At the DFT (PBEsol) level, trigonal SnGeSi in P3m1, no. 156 shows a length of lattice vector a of 4.141 angstrom, a c lattice constant of 20.57 angstrom, a crystallographic density D<sub>x</sub> of 4.770 g/cc and a nearest-neighbor distance averaged over all atoms of 2.488 angstrom.